At the r2SCAN+rVV10+SOC level, Ba4Zn2BiAsSb2 (Pm) (remark: doubtful: it includes the strain energy of another functional's geometry) shows a ΔH_f of -0.98 eV atom⁻¹.
According to optB86b-vdW, Rb2PtSe2 (#71) (remark: doubtful: it includes the strain energy of another functional's geometry) has a ΔH_f of -0.93 eV atom⁻¹.